Simulation summary

the aqueous equilibrium [Sn(C2H4NO2)(H2O)2]⁺ + C2H4NO2⁻ ⇌ [Sn(C2H4NO2)2] + 2 H2O, ligand, in any protonation state: glycinate; ωB97M-V/C-PCM//B3LYP-D4 with no outer waters (remark: the same calculation in ωB97M-V/SMD missed its lab check); log10 of the binding constant at 25 °C: 19.8
amorphous 2:3:1 indium-gallium-zinc oxide, O atom (bonded to 1 In and 2 Ga; 2.86 Å from the defect) at interstitial H (charge -1; as a hydroxyl; nearest metals Zn at 2.4 Å, In at 2.5 Å, In at 2.5 Å, Ga at 2.7 Å and Ga at 2.7 Å); DFT (r2SCAN) (remark: such values missed their lab check; a learned potential made the glass; metals trap two of the electrons, and in HSE06 such forms are almost never as stable as charge +1); quadrupole coupling C_Q of ¹⁷O: 5.43 MHz; field-gradient asymmetry η: 0.10
non-crystalline In-Ga oxide of metal composition In:Ga = 1:2, In atom (bonded to 6 O; to 5 O without the defect; 2.77 Å from the defect) at an O vacancy (charge +2; the missing O was bonded to 2 Ga; nearest metals Ga at 1.9 Å, Ga at 2.7 Å, Ga at 2.8 Å, In at 2.8 Å and Ga at 3.1 Å); DFT (r2SCAN) (remark: not checked against measurements; a learned potential made the glass; without the cell's charged background, about 0.2 eV higher per unit of positive charge; with the core hole its sign may differ); initial-state In 1s binding-energy shift (relative to its element's mean in the defect-free film): -0.20 eV; initial-state In 1s binding-energy shift (relative to the same atom without the defect): -0.14 eV
gas-phase dissociation GaMe2(hmds) → GaMe2 + hmds, hmds: bis(trimethylsilyl)amido; r²SCAN-D4//ωB97X-D3(BJ) (remark: not checked against measurements); bond dissociation energy at 0 K: 3.89 eV
AlN(10-10), with one NH2 on each top Al and one H on each top N, etch step *Al + *NH2 + HBr(g) → *Al-Br + NH3(g) (HBr turning NH2 into NH3; once the site has reacted with 1 HBr), 0.93 nm² cell; HSE06-D3(BJ)//r²SCAN+rVV10 (remark: the surface itself has a lower, rearranged form); calculated gap of the thin slab with its surface states (after the step, with any gaseous product gone): 4.54 eV; highest occupied level of the slab (after the step, with any gaseous product gone, relative to vacuum): -5.88 eV; lowest unoccupied level of the slab (after the step, with any gaseous product gone, relative to vacuum): -1.33 eV
reactant complex of the gas-phase insertion TaH3Cp2 + SiCl2 → TaH2(SiHCl2)Cp2, S = 0; ωB97X-D3(BJ); Ta-H distance (bond that the reaction breaks): 1.83 Å; Ta-H Mayer bond order (bond that the reaction breaks): 0.51; Ta-Si distance (bond that the reaction forms): 3.44 Å; Ta-Si Mayer bond order (bond that the reaction forms): 0.23; Si-H distance (bond that the reaction forms): 1.68 Å; Si-H Mayer bond order (bond that the reaction forms): 0.42
amorphous In-Ga-Zn oxide (In:Ga:Zn = 1:2:1), In atom (bonded to 5 O; 3.61 Å from the defect) at an O vacancy (charge +2; the missing O was bonded to 2 Ga and 1 Zn; nearest metals Ga at 2.5 Å, Zn at 2.7 Å, Ga at 2.7 Å, Ga at 2.9 Å and Ga at 3.1 Å); LAK on r²SCAN geometries (remark: such values missed their lab check, which had only other elements; a learned potential made the glass); quadrupole coupling C_Q of ¹¹⁵In: -104 MHz
bare amorphous Al2O3, intact adsorbed WF6, coverage 0.90 per nm²; r²SCAN on r²SCAN+rVV10 geometries (remark: one small patch, and a learned potential made the glass; partly dissociated, with a bond stretched by over 18%; at best metastable, as a reacted form is lower); shift of the vacuum level by the adsorbate (relative to the adsorbate-free surface): 0.36 eV